Computed values

Formula  Space group  Case  Method  Remark  Result
the gas-phase reaction Al(CH3)3 + Si(OH)(CH3)(OSiH3)2 → Al(OSi(CH3)(OSiH3)2)(CH3)2 + CH4  -  second reactant: a molecular model of a silanol beside a methyl; surface modeled: a low-k organosilicate  ωB97X-D3(BJ)  the new group bends back onto the metal, which a surface may not allow  length of the new aluminum–oxygen bond in the first reaction product 1.73 angstrom; MBO(Al–O) for the new bond in the first product 1.01; first product's Hirshfeld charge on aluminum 0.55 e
the reaction CuO(hfac)* → Cu(hfac)* + O* on Cu(111)  -  hfac: hexafluoroacetylacetonate  harmonic transition-state theory on rev-vdW-DF2  this method missed its lab check on barriers  log10(k_1/s⁻¹), forward step, T = 200 °C 8.1; log10(k_1/s⁻¹), forward step, T = 300 °C 8.8; log10(k_1/s⁻¹), forward step, T = 400 °C 9.4; log10 of the reverse reaction rate per site in s⁻¹ at unit coverages and 300 °C 10.2
NiAl  #221  [110] compression with full transverse and shear relaxation  r2SCAN  -  relative volume change at 0.8% compressive strain -0.3 %; relative volume change at 2% compressive strain -0.8 %; relative volume change at 4% compressive strain -1.3 %; relative volume change at 6% compressive strain -1.7 %; relative volume change at 8% compressive strain -1.9 %; relative volume change at 10% compressive strain -1.9 %
hexagonal Ni3Sn  -  r2SCAN lattice parameters and atomic positions  PBEsol + Boltzmann transport with a constant relaxation time  the same calculation in r2SCAN missed its lab check on Hall coefficients for a constant mean free path; the mean Hall coefficient's sign depends on the scattering that is assumed; so anisotropic that a polycrystal's value can lie far from the mean  low-field ordinary Hall constant at 295 K for a field applied along the a direction (positive if hole-like) -0.017 ×10⁻¹⁰ m³/C; ordinary Hall coefficient R_0 in the low-field limit (T = 295 K, H ∥ c, negative for electrons) -1.61 ×10⁻¹⁰ m³/C; ordinary ⟨R_H⟩ (295 K, B → 0, orientation average) -0.549 ×10⁻¹⁰ m³/C
interstitial Ag in amorphous WSi2  -  largest-void insertion with ionic relaxation, mean of the per-site values  r2SCAN  not checked against measurements; a learned potential made the glass  E_sol (ref. bulk Ag) 0.85 eV
O vacancy in a stack of amorphous Ta2O5 sandwiched between TiN(001) electrodes  -  in amorphous Ta2O5, 5.1 Å from the outermost electrode layer at interface 1, site with 3 Ta nearest neighbours, areal density 8.6×10¹³ cm⁻²  r2SCAN  one site in one model; the oxide holds a little charge at the Fermi level  defect charge state in electronic equilibrium with the electrode 2 e
free-standing (011) slab of polar orthorhombic (Pca21) ZrO2 with 8 cation layers  -  polar axis: c, adsorbates: none, face labels: as-cut polarization  r²SCAN+rVV10  not checked against measurements; the film left that phase as it relaxed, and what it became depends on the search  mean cation q_Bader (cation layer 7 from the +P face) 2.64 e; mean cation q_Bader (cation layer 8 from the +P face) 2.62 e
LaOsGe3  #107  r2SCAN lattice parameters and atomic positions  HSE06 + Boltzmann transport with a constant mean free path  not checked against measurements  [ρ(B) − ρ(0)]/ρ(0) (orbital, B ⊥ J, mean of three axes, Bλ = 100 T nm) 0.53 %; [ρ(B) − ρ(0)]/ρ(0) (orbital, B ⊥ J, mean of three axes, Bλ = 1000 T nm) 24 %; longitudinal orbital MR (three-axis average, field × mean free path = 100 T nm) 0.16 %; longitudinal orbital MR (three-axis average, field × mean free path = 1000 T nm) 7.4 %